{"compound": "gaseous Se(SiMe3)⁺", "system": "triplet, cation of: (trimethylsilyl)selenium", "method": "r²SCAN-D4//ωB97X-D3(BJ)", "remark": "the singlet is spin-contaminated, so the true gap is probably about twice this", "singlet–triplet electronic energy gap (ES − ET) [eV]": 0.33}
{"compound": "gas-phase reaction Cr(acac)3 + H2O → Cr(OH)(acac)2 + Hacac", "system": "acac: acetylacetonato", "method": "r²SCAN-D4//PBE0-D3(BJ)", "remark": "not checked against measurements; the saddle lies below the separated products; the barrier from the reactants' complex may be much higher", "single-step enthalpy of the transition state relative to separated reactants at 298 K [kJ mol⁻¹]": 90.7}
{"compound": "rhombohedral aluminium trifluoride", "system": "Sn_{Al} center", "method": "DD-RSH-CAM", "remark": "a charge may not be stable; the host's gap may be too wide; this method missed its lab check", "(0/+1) level relative to the valence band maximum [eV]": 10.36, "(0/+1) level's depth below the conduction band minimum [eV]": 5.16, "(-1/0) level relative to the valence band maximum [eV]": 10.42, "(-1/0) level's depth below the conduction band minimum [eV]": 5.10}
{"compound": "interstitial O near the interface of amorphous Al2O3 on amorphous InGaZn4O7", "system": "7.0 Å into the amorphous InGaZn4O7 from interface 2, bonded to 1 In + 3 Zn at charge +2, bonded to 1 Ga + 2 In + 1 Zn at charge -2", "method": "HISS", "remark": "one site in one model; shallow levels aren't counted; the defect moves or rebonds away from this site", "stable defect charge at EF − EV = 0, with EV that of a-InGaZn₄O₇ [e]": 2, "equilibrium charge state at EF = EC in a-InGaZn₄O₇ [e]": -2}
{"compound": "a free-standing (100) film of 6 cation layers cut from polar orthorhombic (Pca21) Hf0.5Zr0.5O2", "system": "polar axis c, Hf and Zr in alternate planes, with 2 HCl taken up on each face per 26 Å² cell", "method": "r²SCAN+rVV10", "remark": "not checked against measurements", "surface energy σ (mean of both faces, relative to the crystal and free HCl at 0 K) [J/m²]": 0.0, "ΔE vs. bulk m-phase (P21/c) and free HCl at 0 K [meV per cation]": 28.5, "energy of the uncleaved crystal above the bulk monoclinic phase (space group P21/c) [meV per cation]": 38.7, "ΔE per adsorbed HCl with respect to the clean film (negative when adsorption is favored) [eV]": -1.522}
{"compound": "dried amorphous SiO2, with strained, exposed Si and 1.4 free OH per nm²", "system": "reaction Mo(CO)6 → Mo(CO)5* + CO, 1.45 nm² cell", "method": "HSE06-D3(BJ)//r²SCAN+rVV10", "remark": "r2SCAN+rVV10 missed its lab check on barriers; one patch of a glass that a learned potential made; the slab has a lower form", "ΔE‡ (from the adsorbed state) [eV]": 1.30, "transition-state energy relative to the separated reactants [eV]": 0.53}
{"compound": "the reaction Ir(cyclo[CCHCHCHCH])* → Ir* + cyclo[CCHCHCHCH]* on Al/Ir-terminated IrAl(110)", "method": "optB88-vdW//rev-vdW-DF2", "remark": "the same calculation in rev-vdW-DF2 missed its lab check", "energy barrier for the surface reaction from the adsorbed initial state [eV]": 1.19}
{"compound": "zinc-blende carborundum", "system": "Cl_{C} center, in its lowest form at each charge", "method": "HSE06 hybrid DFT", "remark": "not checked against measurements", "relaxation volume at charge +3, Fermi level at the top of the valence band [Å3]": 10.4, "ΔV_rel (q = +3, EF = EC) [Å3]": 9.2, "strain derivative of the defect formation energy, dE_f/dε, for biaxial tension in the (001) plane, q = +3, EF at the VBM [meV/%]": -200, "formation energy strain slope, uniaxial tension ∥ [110], q = +3, EF − E_VBM = 0 [meV/%]": -106}
{"compound": "amorphous Hf2Si2O5N2", "system": "reaction Hf-N + H2O → Hf-OH + H-N of one molecule with one Hf-N bond, at one 2.17 Å bond picked as typical, with the attacked Hf bonded to 3 N and 5 O, and the leaving N to 1 Si and 3 Hf at angles of 90°, 109° and 125° to the bond", "method": "rev-vdW-DF2 on r²SCAN+rVV10 geometries", "remark": "not checked against measurements; a learned potential made the glass; other bonds change too; the search is unsure in glasses with a metal", "energy of the pre-reaction complex relative to the gas-phase molecule and the bare glass [eV]": -0.08}
{"compound": "clean Ru(0001) surface", "system": "butanethiol adsorbed, 1.01 nm² cell", "method": "r²SCAN+rVV10", "molecular E_ads, negative for exothermic adsorption [eV]": -2.08}
{"compound": "Ni(CO) adsorbate on a Ni/Si-terminated NiSi(010) slab (bulk axes b < a < c)", "method": "RPBE//rev-vdW-DF2", "remark": "the same calculation in rev-vdW-DF2 missed its lab check", "formation energy taking Ni(s), CH₄(g), H₂O(g) and H₂(g) as the reference states [eV]": 0.90}
{"compound": "fluorinated monoclinic HfO2(-111), with 18.3 F per nm²", "system": "O atom (bonded to C, and to Hf of the surface) of intact adsorbed HCOOH, coverage 0.76 per nm²", "method": "r²SCAN+rVV10", "remark": "the surface is metastable, as it has a lower form; a bond of the surface opens", "r(O-C) [Å]": 1.23, "O–Hf bond length to the surface [Å]": 2.20, "height along the surface normal, measured from the adsorbate-free slab's topmost heavy atom [Å]": 0.0}
{"compound": "gas-phase ligand exchange between SiCl₄ and Zn(C₂H₅)₂ to form SiCl₃CH₂CH₃ and Zn(C₂H₅)Cl", "method": "ωB97X-D3(BJ)", "d(Si–C) of the new bond in the first product [Å]": 1.84, "Mayer bond order of the new Si-C bond in the first product": 1.13, "Hirshfeld partial charge on the Si atom of the first product [e]": 0.36, "interatomic distance R(Zn-Cl) of the newly created bond in the second product [Å]": 2.11, "Mayer bond order (MBO) of the newly formed Zn–Cl bond in the second product": 1.02, "q_Hirshfeld(Zn) in product 2 [e]": 0.50}
{"compound": "Mg5Tl2", "space_group": "Ibam", "system": "r2SCAN structure, axes c < a < b", "method": "r²SCAN + spin-orbit coupling", "ρ₀λ product along a (constant mean free path approximation) [×10⁻¹⁶ Ω m²]": 18.5, "b-axis ρ₀λ figure of merit in the constant-mean-free-path approximation [×10⁻¹⁶ Ω m²]": 16.1, "(ρ₀λ)_c, constant mean free path [×10⁻¹⁶ Ω m²]": 18.8, "ratio λ/⟨σ⟩ of mean free path to direction-averaged conductivity (constant λ) [×10⁻¹⁶ Ω m²]": 17.7}
{"compound": "gas-phase reaction NbI₅ + N₂H₄ → Nb(NH₂NH)I₄ + HI", "method": "PBE0-D3(BJ)//ωB97X-D3(BJ)", "remark": "the same calculation in ωB97M-V missed its lab check on activation energies", "ΔHTS (298 K, singlet, step 2 of 2, vs. separated reactants) [kJ mol⁻¹]": -54.1}
{"compound": "gallium mononitride (GaN)", "system": "N_{Ga} center, charge +1, spin 1/2, about C3v symmetry, nucleus: Ga with 4 N at 1.93 to 1.94 Å, 4.9 Å from the atom with the most spin", "method": "HSE06 hybrid DFT", "remark": "rough, as it's sensitive to the k-mesh; the isotropic part lacks core polarization", "principal value of A(⁶⁹Ga) closest to zero [MHz]": 5.96, "middle principal value of A(⁶⁹Ga) by magnitude [MHz]": 5.96, "gallium-69 hyperfine parameter along the principal axis of strongest coupling [MHz]": 7.95}